Simulation summary

Formula, Space group, System, Functional, Remark, Result
monoclinic Ti₆C₅O (0 1 0), C2/m, film 4.5 angstroms in thickness, GGA-PBEsol, -, "near-Fermi-level density of states (DOS, window half-width ≈ 0.2 eV) 0.493 states/eV per atom"
Hf6NO, R-3, -, r²SCAN, -, "near-Fermi-level density of states (DOS, window half-width ≈ 0.2 eV) 0.407 states/eV per atom"
hexagonal Bi₂PtSr₆ (101̄0), P6̄2m, film 22.9 angstroms in thickness, r²SCAN+SOC, -, "near-Fermi-level density of states (DOS, window half-width ≈ 0.2 eV) 0.604 states/eV per atom"
orthorhombic IrYGe (0 1 0), Pnma, film 6.4 angstroms in thickness, r²SCAN, -, "near-Fermi-level density of states (DOS, window half-width ≈ 0.2 eV) 0.509 states/eV per atom"
orthorhombic SnCu₂S₃ (0 1 0), Imm2, film 11.4 angstroms in thickness, LDA, -, "near-Fermi-level density of states (DOS, window half-width ≈ 0.2 eV) 0.042 states/eV per atom"
Hf3RhCu2, P4/mmm, "(110) surface, 9.2 Å film", r²SCAN, -, "near-Fermi-level density of states (DOS, window half-width ≈ 0.2 eV) 0.876 states/eV per atom"
tetragonal AuRuTi₂ (1 1 0), P4/mmm, film 4.3 angstroms in thickness, HSE12s+SOC, -, "near-Fermi-level density of states (DOS, window half-width ≈ 0.2 eV) 0.816 states/eV per atom"
YRu4Sn6, I-42m, "(001) surface, 9.8 Å film", GGA-PBEsol, -, "near-Fermi-level density of states (DOS, window half-width ≈ 0.2 eV) 0.662 states/eV per atom"
ScCaSe₂, -, "thin film exposing the (100) face, approx. thickness: 8 Å, orientation: {110} (parent cubic basis), substitution: Ba for outermost Ca", TASK, -, "near-Fermi-level density of states (DOS, window half-width ≈ 0.2 eV) 0.338 states/eV per atom"
tetragonal HfY₂P₃ (1 0 0), I4/mmm, film 11.6 angstroms in thickness, r²SCAN+SOC, -, "near-Fermi-level density of states (DOS, window half-width ≈ 0.2 eV) 0.297 states/eV per atom"
hexagonal close-packed Ba (101̄0), -, film 11.3 angstroms in thickness, r²SCAN, -, "near-Fermi-level density of states (DOS, window half-width ≈ 0.2 eV) 1.742 states/eV per atom"
tetragonal RhIr₂Fe (1 0 0), I4/mmm, film 3.8 angstroms in thickness, LDA, -, "near-Fermi-level density of states (DOS, window half-width ≈ 0.2 eV) 1.582 states/eV per atom; degree of spin polarisation around E_F -5.06 %; max. atomic spin moment m_s 2.907 μB"
rhombohedral NiCo₃, R3̄m, -, vdW-DF-C09, -, "near-Fermi-level density of states (DOS, window half-width ≈ 0.2 eV) 1.127 states/eV per atom; mean magnitude of the group velocity on the Fermi surface 2.973 10⁵ m/s; degree of spin polarisation around E_F -71.83 %; max. atomic spin moment m_s 1.583 μB"
rhombohedral Cr₃C₂ (0001), R3̄c, film 9.1 angstroms in thickness, LDA, -, "near-Fermi-level density of states (DOS, window half-width ≈ 0.2 eV) 0.817 states/eV per atom"
monoclinic Sn₃InAg (0 0 1), C2/m, film 11.6 angstroms in thickness, r²SCAN, -, "near-Fermi-level density of states (DOS, window half-width ≈ 0.2 eV) 0.377 states/eV per atom"
cubic ZnCuNiRh (1 1 0), F4̄3m, film 10.2 angstroms in thickness, r²SCAN+rVV10, "doubtful: the cells may be in different spin or electronic states, so their differences needn't come from the stated change", "near-Fermi-level density of states (DOS, window half-width ≈ 0.2 eV) 1.212 states/eV per atom"